Computed values

otherwise hydrogen-covered silicon (001)-(2×1) surface, reaction SbH3(g) → SbH2* + H* (dissociative adsorption) at the two atoms of one dimer (bare Si and bare Si), 2.36 nm² cell by HSE06-D3(BJ)//r2SCAN+rVV10 with a CCSD(T) cluster correction (remark: not checked against measurements) → adsorption energy before reaction (negative if bound) -0.79 eV, reaction energy (from the separated reactants to the product) -2.83 eV
α-cristobalite SiO$_2$ cut along the (101) plane and hydroxylated to 4.9 Q³ Si–OH groups per nm², etch step (*O)SiF3 + SF4(g) → *OSF3 + SiF4(g) (SF4 breaking the last Si-O back bond; once the site has reacted with 2 HF), 1.63 nm² cell by r2SCAN+rVV10 (remark: not checked against measurements) → adsorption energy before reaction (negative if bound) -0.55 eV, reaction energy (from the separated reactants to the separated products) 0.17 eV, reaction energy (from the separated reactants to the separated products, at the best site found) -0.31 eV, reaction energy (from the separated reactants to the adsorbed products, before desorption) -0.15 eV